First-principles data

hydroxylated (-111) surface of monoclinic ZrO2, bearing 4.5 bridging OH groups per square nanometre, reaction O-H* + Zr(NEtMe)4 → O-Zr(NEtMe)3* + HNEtMe (first ligand exchange), 1.33 nm² simulation cell; RPBE//r2SCAN+rVV10 (remark: r2SCAN+rVV10 missed its lab check on barriers; crowded by its periodic images); activation energy with respect to the adsorbed reactant: -0.10 eV; ETS relative to separated reactants: 1.55 eV; reverse barrier from the adsorbed products: 0.88 eV
free-standing (001) nanosheet of β-Ga2O3 (C2/m) containing 6 layers of cations, indexed on a 12.2 × 3.0 × 5.8 Å cell, 2×1 cell, with 2 × (O replaced by 2 F) on each face per 37 Å² cell; r2SCAN on r2SCAN+rVV10 geometries (remark: not checked against measurements); E_surf (mean of both faces, relative to the crystal and free HF and H2O at 0 K): -0.34 J m⁻²; energy relative to the bulk β (C2/m) phase and free HF and H2O at 0 K: -64.9 meV per cation; oxygen-to-fluorine substitution energy of the bare film per O replaced by 2 F (reactant HF, byproduct H2O, negative if favorable): -2.265 eV; vacuum-level difference ΔE_vac between the two sides (absolute value): 0.00 eV
the aqueous cleavage of the Si-H bond of Si(GeH3)2(OH)-H (a cluster model of SiGe) by OH⁻, 3 further explicit waters, etchant at 1 mol/L, associative path; r2SCAN-D4/SMD//B3LYP-D4 (remark: this method missed its lab check; the change with temperature is unreliable); per-bond log10 TST rate (rate in s⁻¹) for 1 M etchant at T = 80 °C: 3.9
single yttrium atom on free-standing graphene with a divacancy whose 4 rim carbons each carry one H, where the atom settles on the sheet; r2SCAN+rVV10; Bader charge of Y: 1.77 e; Hirshfeld spin population of Y, N↑ − N↓: 0.00 μ_B; M_tot: 0 μ_B; minimum Y–H distance: 2.27 Å; minimum Y–C distance: 2.36 Å
two-atom system of uncharged In and La in free space, zero of energy at infinitely separated atoms, lowest electronic state obtained; scalar-relativistic Hartree-Fock (remark: not checked against measurements); interaction potential at an internuclear distance of 0.8 Å: 761.4 eV; interaction potential at an internuclear distance of 0.9 Å: 480.5 eV; interaction potential at an internuclear distance of 1 Å: 307.2 eV; interaction potential at an internuclear distance of 1.1 Å: 200.6 eV; interaction potential at an internuclear distance of 1.2 Å: 135.3 eV; interaction potential at an internuclear distance of 1.3 Å: 93.79 eV
interface between Si4O5N2 and Si(001), Si dangling bond (backed by three Si, a model of the Pb1 centre) near the interface, 1.0 Å into the Si from interface 2, total charge +1, reaction: Si-H → bare Si + H in a nearby bond; DFT (r2SCAN) (remark: one path at one site in one model; the products have a lower arrangement; the same calculation in HSE06 missed its lab check); energy of the final state relative to the neutral passivated site alone and a hole at the valence edge of Si: 1.99 eV
reaction Ti(CH3CH(CH3)OH)(CH3CH(CH3)O)3(NH)* → Ti(CH3CH(CH3)O)3(NH)* + CH3CH(CH3)OH* on N/Ti-terminated TiN(100); harmonic transition-state theory on RPBE//rev-vdW-DF2; log10(k1/s⁻¹), forward step, T = 200 °C: 11.7; log10(k1/s⁻¹), forward step, T = 300 °C: 12.0; log10(k1/s⁻¹), forward step, T = 400 °C: 12.2; 300 °C reverse rate constant per site at unit coverages, log10(k/s⁻¹): 8.8
aqueous conversion of [CaF(OH)(H2O)6] (distorted square antiprismatic, singlet) to [CaF(OH)(H2O)5] (capped trigonal prismatic, singlet), liquid water as the balancing species; r2SCAN-D4/SMD//B3LYP-D4 with no outer waters (remark: not checked against measurements); standard ΔG at 25 °C: -0.3 kJ mol⁻¹
initially bare NiAl(110), after adsorbing 13.0 O per nm², reaction 1/2 O2(g) → O(surface), 0.92 nm² cell; rev-vdW-DF2//r2SCAN+rVV10 (remark: r2SCAN+rVV10 missed its lab check; a rebuilt layer, which a real surface needn't reach; r2SCAN+rVV10's magnetism here may be an artefact); average reaction energy from zero to this coverage: -3.93 eV; mean ΔE_rxn from 8.7 nm⁻² up to this coverage: -4.36 eV
InSb (space group F-43m, no. 216), Mn on In's site at the intrinsic stacking fault on (111), charge state -1; DFT (r2SCAN) (remark: not checked against measurements); dopant segregation energy at the site closest to the fault plane, taken from the side of the polar fault with the lower dopant energy, negative values meaning segregation is favored: 0.006 eV; minimum segregation energy over sites near the planar fault, for the side of the polar fault on which the defect has the lower energy, negative if bound to the fault: -0.006 eV
bare Ru(0001) slab, reaction [C7H5O]* + HfCp(NMe2)3 → NMe2* + [C7H5O]Hf(C5H5)(NMe2)2* (HfCp(NMe2)3 = (cyclopentadienyl)tris(dimethylamido)hafnium) at a full inhibitor layer of benzaldehyde (bound by benzaldehyde → C7H5O* + ½ H2; 2.5 per nm²), less one molecule per cell,, 1.57 nm² surface unit cell, gas-phase pressure of 10 Pa; transition-state theory on optB88-vdW//r2SCAN+rVV10 (remark: not checked against measurements; an unconfirmed saddle; the product can fall back, so it assumes a further step that takes 1 s; with estimated vibrations); lg(r_net / s⁻¹) per site, competing pathways excluded, T = 150 °C: -8.3; lg(r_net / s⁻¹) per site, competing pathways excluded, T = 250 °C: -8.0; lg(r_net / s⁻¹) per site, competing pathways excluded, T = 350 °C: -8.5
6-cation-layer rutile (P42/mnm) TiO2(100) slab in vacuum, peroxo groups on both faces, from 2 extra O on each per 54 Å², 2×2 cell; LDA on r2SCAN+rVV10 geometries (remark: not checked against measurements); E_surf (mean of both faces, relative to the crystal and free O2 at 0 K): 1.05 J m⁻²; chemisorption energy per O from O2 as a peroxo species on the bare film (negative when favoured): -0.038 eV; vacuum-level difference ΔE_vac between the two sides (absolute value): 0.02 eV